{"compound": "PbHg2SeTe2", "space_group": "Cm", "method": "LAK", "electron effective mass [electron masses]": 0.19}
{"compound": "cubic K₃Bi", "method": "PBE+D3", "formation energy [eV per atom]": -0.4, "experiment": "K3Bi (P63/mmc): formation enthalpy -226.5 kJ/mol, or -0.5869 eV/atom"}